Zr(NEtMe)4 adsorbed on hydroxylated rutile SnO2(110), with 4.7 terminal OH and 4.7 bridging OH per nm², coverage 0.58 per nm², intact; r2SCAN+rVV10 (remark: the gap nearly closes, so it's sensitive to the cell and method; at best metastable, as a reacted form is lower in r2SCAN+rVV10); nonlocal correlation contribution to the adsorption energy (dispersion) -0.87 eV